[RPBE] ordered Ba0.5Sr0.5TiO3 (space group I4mm) (remark: doubtful: the cell and its end members may not have kept one structure): energy of mixing ΔE_mix (reference states: BaTiO3 and SrTiO3, both in space group P4mm) = 7.892 meV per atom